* BOC(CH$_3$)(CHC(CH$_3$)(O)) adsorbed on the Co(0001) surface: rev-vdW-DF2 (remark: some starts fell apart, so it may be short-lived) d(B_ads–Co_surf), shortest 1.96 Å, d(C_ads–Co_surf), shortest 2.02 Å, d(O_ads–Co_surf), shortest 1.97 Å, d_B–O of the adsorbed species 1.36 Å, longest O-C bond length in the adsorbate 1.44 Å, r$_{max}$(C–C), adsorbate-internal bonds 1.51 Å